## Cd5 S1 Te5 Zn1 [P3m1, #156], Cu_Cd center (site 4 of 5), 1 out of 15
optB88-vdW results
remark: doubtful
net spin moment of the cell: 0.363 μB
largest spin moment on one atom: 0.116 μB